DFT results

Ba2F6Ni, (0001) slab, with a thickness of about 9 Å, orientation given in the ordered crystal's own axes
functional: r²SCAN
electron affinity: 0.95 eV

IrPTe(010) (Pca21), 6.1 Å thick
functional: r²SCAN
electron affinity: 4.25 eV

AtFRa(101) (P4/nmm), 8.3 Å thick
functional: mBEEF
electron affinity: 1.47 eV

Ba4As2O (I4mm), (100) surface, 5.1 Å film
functional: r²SCAN
electron affinity: 1.21 eV

K3Sb2 (C2/c), (110) surface, 6.4 Å film
functional: vdW-DF-cx
electron affinity: 0.98 eV

Cu2MoSe4 (P-42m), 2D sheet, 1 layer thick
functional: LDA
electron affinity: 4.53 eV

Al2InSb3(010) (Imm2), 6.7 Å thick
functional: r²SCAN
electron affinity: 4.78 eV

AuBa2P(11-20) (R3m), 11.4 Å thick
functional: LDA
electron affinity: 2.42 eV

AlGaSSe (P-3m1), 2D sheet, thickness of 4 layers
functional: LDA
electron affinity: 4.69 eV

Sr2CaP4 (Fdd2), (010) surface, 12.8 Å film
functional: TASK
electron affinity: 1.56 eV

iron(II) diphosphate(010) (C2/m), 4.0 Å thick
functional: r2SCAN+rVV10
electron affinity: 3.76 eV

TiS3, sheet
functional: r²SCAN
electron affinity: 5.04 eV